First-principles data

Compound  Space group  Case  Theory  Remark  Result
NiAl  Pm-3m  free-standing 3 nm thick (100) film, 21 atomic layers, both faces Al-terminated  PBEsol on rescaled r2SCAN geometries  -  density of states at the Fermi level 0.459 states/(eV atom)
eighth transition state in the aqueous cleavage of the Si-N bond of Si(NH2)2(OH)-N(SiH3)2 (a cluster model of silicon nitride) by water (helped by H3PO4)  -  3 further explicit waters, etchant at 1 mol/L, associative path; at this point: H transfer  B3LYP-D4/C-PCM  -  d(Si–N) for the bond to the leaving group 1.849 Å; imaginary-mode frequency νi (magnitude) 174 cm^-1
an O vacancy in amorphous InGaZnO4 of low density (4.75 g/cm³)  -  168-atom sample no. 3, Fermi level at the conduction band minimum, against ½O2  DD-PBE0  a learned potential made the glass; not checked against measurements  E_f + Em (lowest formation energy, long-range migration barrier), q = +2 5.63 eV
bare Si(100)-p(2×2) buckled-dimer surface  -  etch step CF4(g) → CF3 (on 1 Si) + F (on 1 Si) (CF4 breaking its C-F bond), A = 1.18 nm² per surface cell  RPBE//r2SCAN+rVV10  not checked against measurements; a lower path may exist  E(TS) − E(adsorbed state) 1.21 eV; relative energy of the transition state, with the separated reactants as zero 1.36 eV; barrier height for the reverse reaction 3.60 eV; maximum energy climb along the reaction path, from any state to a later one 1.36 eV
Ru  Fm-3m, #225  γ-line for a rigid shift of 1/6[11-2] on the (111) plane, 2% in-plane biaxial tension (strain)  LDA on r2SCAN geometries  not checked against measurements  unstable SFE with out-of-plane relaxation only 554 mJ/m²; generalised stacking fault energy at complete slip, with relaxation restricted to the normal direction -745 mJ/m²
alpha-quartz SiO2  -  N–Zr complex (N_O–Zr_Si), charge state +2, C1 symmetry  PBEsol at r2SCAN's lattice  -  d(N–O) at the defect 1.322 Å
GaAs:Si (F-43m, N_Si = 3.4×10²⁰ cm⁻³, 1.56% of Ga sites)  -  regularly spaced neutral dopants, constrained to the pristine r2SCAN cell, no SO coupling  r2SCAN  not checked against measurements; the sampled k-points may miss some valleys  electron Fermi energy (EF − Ec) with the donors replaced by host atoms and their electrons compensated by jellium 0.623 eV
cyclo[CH2CH2CH2CH2CH2CH2CHCH] adsorbed on Si-terminated IrSi(011) (axes b < a < c)  -  -  optB88-vdW//rev-vdW-DF2  the same calculation in rev-vdW-DF2 missed its lab check  Ead (negative = bound) -1.40 eV; formation energy relative to CH4(g) and H2(g) 5.43 eV
electron-induced fragmentation of a free Ca(O2CH)2 molecule into Ca(O2CH) + O2CH⁺ + 2e⁻ with the ion in a rearranged structure  -  -  ωB97M-V//ωB97X-D3(BJ)  not checked against measurements  reaction threshold energy from thermochemistry at 0 K 13.33 eV
gas-phase reaction MoOCl4 + SiH(OSiH3)3 → MoO(Si(OSiH3)3)Cl3 + HCl  -  second reactant: a molecular model of a hydride; surface modeled: silica  PW6B95-D3(BJ)//ωB97X-D3(BJ)  not checked against measurements; a species has a lower, rearranged form  heat of reaction ΔH at 298 K 16.7 kJ/mol
Ti-substituted wurtzite Al0.75Sc0.25N (cation-site fraction 18.8%) with compensating cation vacancies (cation-site fraction 6.25%)  -  fully relaxed, single Al24Sc12Ti9N48 SQS, single domain  r2SCAN  the same calculation in r2SCAN+rVV10 missed its lab check  piezoelectric coefficient d33 58.6 pm/V; piezoelectric coefficient d31 -18.4 pm/V; piezoelectric coefficient d15 -1.0 pm/V; thin-film piezoelectric coefficient d33,f along c, substrate-clamped 24.57 pm/V
Mn at the Σ5 (210)[001] symmetric tilt grain boundary in fcc Cu  -  substituting for Cu, 3.5 solute atoms per nm²  r2SCAN + Landauer transport  this method missed its lab check on pure metals' clean boundaries; what a magnetic solute adds depends strongly on the functional; may not be converged  spin-up specific resistance 0.321 fΩ m²; RA_↓ 0.639 fΩ m²
gas-phase reaction MoO2Br2 + SiF(OSiH3)3 → MoO2BrF + SiBr(OSiH3)3  -  second reactant: a molecular model of a fluoride; surface modeled: silica  PW6B95-D3(BJ)//ωB97X-D3(BJ)  not checked against measurements  H(TS) − H(separated reactants) at 298 K on the singlet (S = 0) surface 96.8 kJ/mol
vacant O site near the boundary between non-crystalline HfO2 and non-crystalline In2O3  -  1.3 Å into the amorphous In2O3 from interface 1, total charge +2, reaction: H in the O vacancy + H on a nearby anion → the vacancy + H2  r2SCAN + transition-state theory with a kT/h prefactor  one path at one site in one model; not checked against measurements  log10 of the ZPE-corrected reverse rate constant in s⁻¹ at 125 °C 11.0; log10 of the ZPE-corrected reverse rate constant in s⁻¹ at 400 °C 12.0
amorphous SiO2 (OH/Si = 1/6, modeled as Si36O75H6)  -  reaction Si-O + HCl → Si-Cl + H-O of one molecule with one Si-O bond, for one 1.64 Å Si–O bond chosen for its low-energy transition state, attacked Si coordinated by 4 O, leaving O by 2 Si, Si–O–Si angle 125°  PBE0-D3(BJ) on r2SCAN+rVV10 geometries  barely checked against measurements; the glass is a bond-switching model; probably about 0.2 eV too low, to judge by coupled cluster on molecules; the highest of 2 saddles; a higher saddle may lie on the way  transition-state energy relative to the gas-phase molecule and pristine glass 0.68 eV; energy barrier relative to the most stable pre-reaction complex at the bond 1.11 eV
aqueous germanium–hydrogen bond oxidation in the GeH(SiH3)F–H cluster model of SiGe with HO2⁻ as the oxidizing agent  -  reactants plus 3 explicit H2O, etchant conc. 1 M, multistep oxidative route  B3LYP-D4/C-PCM  this method missed its lab check; ωB97M-V's barriers for Ge and SiGe are far above those from measured etch rates  Gibbs free energy increase at 25 °C between the two points that define the ωB97M-V barrier 98.0 kJ/mol
Si substituting for Co at the asymmetric 61.9° grain boundary (1 -5 5)/(-7 -1 1) (Σ17) in fluorite CoSi2  -  lowest arrangement found, 3.96 antisite atoms per nm²  r2SCAN + Landauer transport  this method missed its lab check on pure metals' clean boundaries; includes any change in the boundary's own structure; may not be converged  added area-specific resistance vs. the undoped boundary -0.72 fΩ m²
polar orthorhombic (Pca21) HfO2 with La on 12.5% of the cation sites and W on 6.25% of the cation sites  -  0 GPa, one Hf26La4W2O64 quasirandom supercell, lowest of the unconstrained ferroelectric switching paths found, 32 formula units  r2SCAN+rVV10  the saddle is unconfirmed  transition-state cell volume normalised by the number of cation sites 36.05 Å3; computed bandgap energy (at the transition state) 3.19 eV
4H-SiC  P63mc  vacancy of Si next to interstitial F, 4H polytype, charge -1, spin 1, on the hexagonal site of Si, about Cs symmetry, nucleus: Si with 4 C at 1.82 to 1.90 Å, 1.82 Å from the atom with the most spin  DD-PBE0 on HSE06 geometries  -  integrated spin magnetization in the atom's Voronoi volume 0.009 electrons
the aqueous cleavage of the Si-C bond of Si(OSiH3)(OH)2-CH3 (a cluster model of a low-k organosilicate) by acid hydrolysis with H3O⁺  -  3 further explicit waters, etchant at 1 mol/L, dissociative path  LC-ωPBE-D3(BJ)/SMD//B3LYP-D4  this method missed its lab check; probably too high, as the hydronium must stay beside the bond  activation free energy at 25 °C (largest rise from the reactants or any earlier minimum) 179.6 kJ/mol; log10 k (Eyring, per bond, k in s⁻¹, 25 °C, 1 M etchant) -18.7
one added water molecule (whole or as two hydroxyls) in amorphous Ga-Zn oxide (Ga:Zn = 1:2)  -  at a site beside a void where it rests at charge 0 as two hydroxyls, with O bonded to Ga at 1.87 Å, Zn at 1.98 Å, and O bonded to Zn at 1.95 Å, Zn at 2.03 Å, Zn at 2.05 Å  HISS  a learned potential made the glass; not checked against measurements, and a related check on crystals missed; one site in one model; includes a lasting rearrangement of the glass  relative energy of the two-OH form (intact molecule taken as zero) -0.80 eV
electron-impact fragmentation of MoCl5(SH) gas into the anion MoCl5⁻ and the cation SH⁺  -  -  PBE0-D3(BJ)//ωB97X-D3(BJ)  not checked against measurements  reaction threshold energy from thermochemistry at 0 K 7.01 eV
gaseous CrOBr3⁻  -  triplet, anion of: tribromooxochromium  ωB97X-D3(BJ)  -  Hirshfeld charge on Cr 0.42 e; Hirshfeld charge on O -0.35 e; partial charge per Br atom (Hirshfeld) -0.36 e; Hirshfeld atomic spin population of chromium 1.97; Hirshfeld atomic spin population of oxygen -0.13; Hirshfeld spin population on each Br atom 0.06
amorphous C96H54 (a-C:H, [H] = 36 at.%)  -  one NO molecule, lowest-energy site in one cell, centered 1.66 Å from the nearest atom of the pristine glass, shortest contact O–H 1.96 Å  rev-vdW-DF2 on r2SCAN+rVV10 geometries  not checked against measurements; the glass is a bond-switching model; the search can miss sites where the gas takes an electron or reacts  E_sol (vs. free gas, < 0 if bound) -0.09 eV
YPtGe  Pnma, #62  structure optimized with r2SCAN, axes chosen so that c > a > b  LAK + Boltzmann transport with a constant relaxation time  the same calculation in r2SCAN missed its lab check on Hall coefficients for a constant mean free path; a component's sign depends on the scattering that is assumed; so anisotropic that a polycrystal's value can lie far from the mean  weak-field ordinary Hall coefficient at 295 K with the magnetic field along the a axis 7.91 ×10⁻¹⁰ m³/C; normal Hall coefficient at 295 K (low field along b, negative for n-type conduction) 1.29 ×10⁻¹⁰ m³/C; RH (ordinary, B → 0, B ∥ c, T = 295 K, negative if electron-like) 4.13 ×10⁻¹⁰ m³/C; ordinary Hall effect (OHE) coefficient averaged over orientations at 295 K (weak field, negative for electrons) 4.44 ×10⁻¹⁰ m³/C
gas-phase oxidative addition of CH4 to Ru(dmbd)(CO)2 to give RuH(dmbd)(CH3)(CO)2  -  dmbd: 2,3-dimethylbutadiene  r2SCAN-D4//ωB97X-D3(BJ)  the same calculation in ωB97M-V missed its lab check on activation energies  ΔHTS (298 K, singlet, step 2 of 2, vs. separated reactants) 55.7 kJ/mol
TaC  Fm-3m, #225  Cu_i diffusion  RPBE on r2SCAN geometries  not checked against measurements  Em (3D) 2.28 eV; highest saddle-point energy along the Cu diffusion path relative to bulk Cu 8.70 eV
rutile TiO2  P42/mnm  F on O's site, charge 0, spin 1/2, about Cs symmetry, nucleus: Ti with 6 O at 1.92 to 2.00 Å, 3.5 Å from the atom with the most spin  DD-PBE0 on HSE06 geometries  -  integrated spin magnetization in the atom's Voronoi volume 0.026 electrons
the aqueous cleavage of the Ge-O bond of Ge(OGeH3)(OH)2-OGeH3 (a cluster model of GeO2) by HCl  -  3 further explicit waters, etchant at 1 mol/L, its parts already together, associative path  B3LYP-D4/C-PCM  this method missed its lab check  Gibbs free energy increase at 25 °C between the two points that define the ωB97M-V barrier 18.8 kJ/mol
solid Sn(C12H28NP2Te2)2 (C12H28NP2Te2 has SMILES CC(C)P(=[Te])(N=P([Te-])(C(C)C)C(C)C)C(C)C)  -  molecular solid, space group: C2/c, formula units per primitive cell: 4  r2SCAN-D4//rev-vdW-DF2  the same calculation in rev-vdW-DF2 missed its lab check on differences between like compounds  E_sub (no ZPE or thermal corrections) 192.4 kJ/mol; estimated sublimation enthalpy ΔH_sub at 298 K (static ΔE_sub − 2RT) 187.4 kJ/mol; static sublimation energy (D4 dispersion term only) 141.4 kJ/mol
reaction iPr-amd* → CH3CH(CH3)NC(CH2)NCH(CH3)CH3* + H* on Si-terminated NiSi2(111)  -  iPr-amd: N,N'-diisopropylacetamidinate  RPBE//rev-vdW-DF2  -  activation energy from the adsorbed reactant 1.02 eV
gas-phase reaction GeMe3(iPr) → GeMe3 + iPr  -  -  a collision-limit estimate on PBE0-D3(BJ)  not checked against measurements  upper bound on log10(k∞/s⁻¹) at 200 °C -12.4; upper bound on log10(k∞/s⁻¹) at 300 °C -6.8; upper bound on log10(k∞/s⁻¹) at 400 °C -2.9